Simulation summary

Within r²SCAN+rVV10, initially bare Mo(110), after adsorbing 7.2 Br per nm² (0.84 nm² cell) (remark: from a provisional projection) is found to have an average back-bond ICOHP to Mo before surface modification (bonds that stay intact, surface Mo that receives 1 added Br) of -2.27 eV and a mean ICOHP per intact Mo–Mo back bond in the modified surface, surface Mo carrying 1 added Br of -2.22 eV.